DFT results

A Zn atom (bonded to 4 O; 2.50 Å from the defect) at interstitial H (charge +1; as a hydroxyl; nearest metals Zn at 2.4 Å, Zn at 2.4 Å, Zn at 2.5 Å, Zn at 2.6 Å and Zn at 2.7 Å) in a-InZnO (In:Zn = 1:5) was studied in LAK on r2SCAN geometries (remark: such values missed their lab check; a learned potential made the glass; includes a lasting rearrangement of the glass), where its quadrupole coupling C_Q of ⁶⁷Zn equals -16.8 MHz. A Zn atom (neighbours O at 1.90, 2.00 and 2.04 Å; H at 1.66 Å; nearest metal Ga at 2.80 Å; 1.66 Å from the defect) at an O vacancy with one H 3.5 Å away (charge -1; as H on metal; the missing O was bonded to 1 In and 3 Zn; the metals nearest to the vacant site are In at 1.6 Å, In at 1.8 Å, Zn at 2.0 Å, Zn at 3.6 Å and In at 3.9 Å) in amorphous InGaZnO4 (cooled at 270 K/ps) was studied in LAK on r2SCAN geometries (remark: such values missed their lab check; a learned potential made the glass; metals trap two of the electrons, and in HSE06 such forms are almost never as stable as charge +1; includes a lasting rearrangement of the glass), where its quadrupole coupling C_Q of ⁶⁷Zn equals -21.5 MHz and its field-gradient asymmetry η equals 0.42. Within LAK on r2SCAN geometries, a Zn atom (bonded to 5 O; 2.81 Å from the defect) at interstitial H (charge -1; as a hydroxyl; nearest metals Zn at 2.4 Å, Ga at 2.4 Å, In at 2.7 Å, Zn at 2.8 Å and Zn at 2.8 Å) in amorphous In-Ga-Zn oxide (In:Ga:Zn = 1:3:2) (remark: such values missed their lab check; a learned potential made the glass; metals trap two of the electrons, and in HSE06 such forms are almost never as stable as charge +1) is found to have a quadrupole coupling C_Q of ⁶⁷Zn of -21.5 MHz. Within DFT-r2SCAN, a Zn atom (bonded to 4 O; 3.55 Å from the defect) at an O vacancy (charge 0; the missing O was bonded to 4 Zn; nearest metals Zn at 1.6 Å, Zn at 1.8 Å, Zn at 1.9 Å, Zn at 2.1 Å and Zn at 3.5 Å) in a-InZnO (In:Zn = 1:3) (remark: such values missed their lab check; a learned potential made the glass) is found to have a quadrupole coupling C_Q of ⁶⁷Zn of -16.0 MHz and a field-gradient asymmetry η of 0.19. A Zn atom (bonded to 4 O at 1.93 to 2.06 Å) in a-InZnO (In:Zn = 1:2) (pristine, quenched model 3) was studied in DFT-r2SCAN (remark: such values missed their lab check; a learned potential made the glass), where its quadrupole coupling C_Q of ⁶⁷Zn equals -14.5 MHz and its field-gradient asymmetry η equals 0.69. A Zn atom (bonded to 3 O and 1 H; to 4 O without the defect; 2.12 Å from the defect) at an O vacancy holding one H (charge +1; as H on metal; the missing O was bonded to 1 Ga and 3 Zn; nearest metals Ga at 1.7 Å, Zn at 2.2 Å, Zn at 2.3 Å, Zn at 2.6 Å and Zn at 3.4 Å) in a-GaZnO (Ga:Zn = 1:2) was studied in HSE06 on r2SCAN geometries (remark: such values missed their lab check; a learned potential made the glass), where its quadrupole coupling C_Q of ⁶⁷Zn equals 43.1 MHz. A Zn atom (bonded to 4 O; 2.09 Å from the defect) at an O vacancy (charge +2; the missing O was bonded to 4 Zn; nearest metals Zn at 2.0 Å, Zn at 2.1 Å, Zn at 2.1 Å, Zn at 2.3 Å and Ga at 3.3 Å) in amorphous oxide with a metal composition of In:Ga:Zn = 5:1:6 was studied in LAK on r2SCAN geometries (remark: such values missed their lab check; a learned potential made the glass), where its quadrupole coupling C_Q of ⁶⁷Zn equals 28.1 MHz. A Zn atom (bonded to 4 O; 3.53 Å from the defect) at an O vacancy (charge +2; the missing O was bonded to 2 In and 1 Ga; nearest metals In at 2.3 Å, In at 2.3 Å, Ga at 3.2 Å, Ga at 3.3 Å and Ga at 3.3 Å) in amorphous oxide with a metal composition of In:Ga:Zn = 1:1:2 was studied in HSE06 on r2SCAN geometries (remark: such values missed their lab check; a learned potential made the glass; includes a lasting rearrangement of the glass), where its quadrupole coupling C_Q of ⁶⁷Zn equals 27.8 MHz. Within HSE06 on r2SCAN geometries, a Zn atom (bonded to 5 O; 3.53 Å from the defect) at interstitial H (charge -1; as a hydroxyl; nearest metals Ga at 2.5 Å, Ga at 2.5 Å, In at 2.6 Å, In at 2.7 Å and In at 2.8 Å) in amorphous oxide with a metal composition of In:Ga:Zn = 4:1:1 (remark: such values missed their lab check; a learned potential made the glass; the structure isn't a minimum in HSE06; metals trap two of the electrons, and in HSE06 such forms are almost never as stable as charge +1) is found to have a quadrupole coupling C_Q of ⁶⁷Zn of 22.1 MHz. A Zn atom (bonded to 5 O; 3.99 Å from the defect) at an O vacancy holding one H (charge +1; as H on metal; the missing O was bonded to 1 Ga and 2 Zn; nearest metals Zn at 1.7 Å, Zn at 1.9 Å, Ga at 2.4 Å, Zn at 2.8 Å and Zn at 2.8 Å) in a-GaZnO (Ga:Zn = 1:5) was studied in HSE06 on r2SCAN geometries (remark: such values missed their lab check; a learned potential made the glass), where its quadrupole coupling C_Q of ⁶⁷Zn equals -23.5 MHz. Within DFT-r2SCAN, a Zn atom (bonded to 4 O at 1.96 to 2.13 Å) in amorphous oxide with a metal composition of In:Ga:Zn = 1:2:1 (pristine, quenched model 8) (remark: such values missed their lab check; a learned potential made the glass) is found to have a quadrupole coupling C_Q of ⁶⁷Zn of 40.3 MHz and a field-gradient asymmetry η of 0.30. Within HSE06 on r2SCAN geometries, a Zn atom (bonded to 5 O at 1.90 to 2.43 Å) in amorphous oxide with a metal composition of In:Ga:Zn = 1:1:4 (pristine, quenched model 5) (remark: such values missed their lab check; a learned potential made the glass) is found to have a quadrupole coupling C_Q of ⁶⁷Zn of 28.9 MHz. Within HSE06 on r2SCAN geometries, a Zn atom (bonded to 5 O; 3.97 Å from the defect) at interstitial H (charge +1; as a hydroxyl; nearest metals Ga at 2.4 Å, Zn at 2.7 Å, In at 2.7 Å, Ga at 2.8 Å and In at 3.2 Å) in amorphous oxide with a metal composition of In:Ga:Zn = 3:2:1 (remark: such values missed their lab check; a learned potential made the glass) is found to have a quadrupole coupling C_Q of ⁶⁷Zn of -14.7 MHz. Within LAK on r2SCAN geometries, a Zn atom (bonded to 4 O; 1.84 Å from the defect) at an O vacancy (charge +2; the missing O was bonded to 4 Zn; nearest metals Zn at 1.8 Å, Zn at 2.1 Å, Zn at 2.4 Å, Zn at 2.5 Å and Ga at 3.0 Å) in amorphous Ga-Zn oxide (Ga:Zn = 1:1) (remark: such values missed their lab check; a learned potential made the glass) is found to have a quadrupole coupling C_Q of ⁶⁷Zn of 24.3 MHz. A Zn atom (bonded to 4 O; 2.87 Å from the defect) at an O vacancy (charge +2; the missing O was bonded to 2 Ga and 2 Zn; nearest metals Ga at 2.0 Å, Zn at 2.4 Å, Ga at 2.8 Å, Zn at 2.9 Å and Zn at 3.3 Å) in amorphous oxide with a metal composition of In:Ga:Zn = 1:4:1 was studied in LAK on r2SCAN geometries (remark: such values missed their lab check; a learned potential made the glass), where its quadrupole coupling C_Q of ⁶⁷Zn equals 20.4 MHz. A Zn atom (bonded to 4 O; 2.91 Å from the defect) at an O vacancy holding one H (charge +1; as H on metal; the missing O was bonded to 1 Ga and 3 Zn; nearest metals Zn at 1.8 Å, Zn at 1.8 Å, Zn at 2.7 Å, Zn at 2.9 Å and Ga at 2.9 Å) in amorphous In-Ga-Zn oxide (In:Ga:Zn = 1:3:6) was studied in LAK on r2SCAN geometries (remark: such values missed their lab check; a learned potential made the glass; includes a lasting rearrangement of the glass; the sign means little, as η is near 1), where its quadrupole coupling C_Q of ⁶⁷Zn equals -12.2 MHz. A Zn atom (bonded to 4 O; 3.17 Å from the defect) at interstitial H (charge -1; as a hydroxyl; nearest metals Zn at 2.6 Å, Zn at 2.7 Å, In at 2.7 Å, Ga at 3.0 Å and Zn at 3.2 Å) in amorphous oxide with a metal composition of In:Ga:Zn = 2:1:2 was studied in LAK on r2SCAN geometries (remark: such values missed their lab check; a learned potential made the glass; it may ionize in a larger cell; metals trap two of the electrons, and in HSE06 such forms are almost never as stable as charge +1; includes a lasting rearrangement of the glass), where its quadrupole coupling C_Q of ⁶⁷Zn equals 21.0 MHz. A Zn atom (bonded to 4 O; 2.27 Å from the defect) at an O vacancy holding two H (charge +2; as one H on metal and a hydroxyl; the missing O was bonded to 2 In, 1 Ga and 1 Zn; nearest metals In at 2.2 Å, Zn at 2.2 Å, In at 2.3 Å, Ga at 2.3 Å and In at 3.4 Å) in amorphous oxide with a metal composition of In:Ga:Zn = 5:1:3 was studied in HSE06 on r2SCAN geometries (remark: such values missed their lab check; a learned potential made the glass), where its quadrupole coupling C_Q of ⁶⁷Zn equals -23.0 MHz. A Zn atom (neighbours O at 1.95, 1.97 and 2.00 Å; H at 1.64 Å; nearest metal Zn at 3.12 Å; 1.64 Å from the defect) at two interstitial H from a split H2 (charge 0; as one H on metal and a hydroxyl; the metals nearest to either H are Zn at 1.6 Å, Zn at 1.9 Å, Ga at 2.3 Å, Zn at 2.5 Å and In at 2.7 Å) in amorphous oxide with a metal composition of In:Ga:Zn = 3:1:2 was studied in LAK on r2SCAN geometries (remark: such values missed their lab check; a learned potential made the glass; includes a lasting rearrangement of the glass; the sign means little, as η is near 1), where its quadrupole coupling C_Q of ⁶⁷Zn equals 19.1 MHz and its field-gradient asymmetry η equals 0.84. Within DFT-r2SCAN, a Zn atom (bonded to 4 O; 2.46 Å from the defect) at interstitial H (charge +1; as a hydroxyl; nearest metals Zn at 2.5 Å, Zn at 2.5 Å, In at 2.7 Å, In at 2.7 Å and In at 2.8 Å) in a-InZnO (In:Zn = 5:1) (remark: such values missed their lab check; a learned potential made the glass) is found to have a quadrupole coupling C_Q of ⁶⁷Zn of 23.8 MHz and a field-gradient asymmetry η of 0.71. A Zn atom (bonded to 4 O; 3.26 Å from the defect) at interstitial H (charge +1; as a hydroxyl; nearest metals Zn at 2.4 Å, Ga at 2.4 Å, In at 2.4 Å, Zn at 2.6 Å and In at 2.7 Å) in amorphous oxide with a metal composition of In:Ga:Zn = 2:1:3 was studied in HSE06 on r2SCAN geometries (remark: such values missed their lab check; a learned potential made the glass; includes a lasting rearrangement of the glass), where its quadrupole coupling C_Q of ⁶⁷Zn equals 9.8 MHz. Within LAK on r2SCAN geometries, a Zn atom (bonded to 4 O; 3.57 Å from the defect) at an O vacancy (charge 0; the missing O was bonded to 2 Ga and 1 Zn; nearest metals Ga at 1.4 Å, Ga at 1.5 Å, Zn at 2.1 Å, Zn at 3.1 Å and Ga at 3.1 Å) in a-GaZnO (Ga:Zn = 2:1) (remark: such values missed their lab check; a learned potential made the glass) is found to have a quadrupole coupling C_Q of ⁶⁷Zn of -22.9 MHz. Within LAK on r2SCAN geometries, a Zn atom (bonded to 4 O; 3.97 Å from the defect) at an O vacancy holding one H (charge -1; as H on metal; the missing O was bonded to 1 In, 2 Ga and 1 Zn; nearest metals Zn at 1.6 Å, Ga at 2.0 Å, Ga at 2.1 Å, In at 2.5 Å and Ga at 2.9 Å) in amorphous oxide with a metal composition of In:Ga:Zn = 2:3:1 (remark: such values missed their lab check; a learned potential made the glass; it may ionize in a larger cell; metals trap two of the electrons, and in HSE06 such forms are almost never as stable as charge +1) is found to have a quadrupole coupling C_Q of ⁶⁷Zn of 26.0 MHz. Within HSE06 on r2SCAN geometries, a Zn atom (bonded to 5 O; to 4 O without the defect; 2.42 Å from the defect) at interstitial H (charge +1; as a hydroxyl; nearest metals Zn at 2.4 Å, In at 2.6 Å, In at 2.8 Å, In at 2.8 Å and In at 3.4 Å) in a-InZnO (In:Zn = 2:1) (remark: such values missed their lab check; a learned potential made the glass; includes a lasting rearrangement of the glass) is found to have a quadrupole coupling C_Q of ⁶⁷Zn of 18.3 MHz. Within DFT-r2SCAN, a Zn atom (bonded to 4 O; 2.98 Å from the defect) at an O vacancy (charge 0; the missing O was bonded to 1 In, 1 Ga and 1 Zn; nearest metals Ga at 1.7 Å, Zn at 1.9 Å, In at 2.4 Å, Zn at 3.0 Å and Zn at 3.5 Å) in amorphous In-Ga-Zn oxide (In:Ga:Zn = 4:2:3) (remark: such values missed their lab check; a learned potential made the glass) is found to have a quadrupole coupling C_Q of ⁶⁷Zn of 51.8 MHz and a field-gradient asymmetry η of 0.33.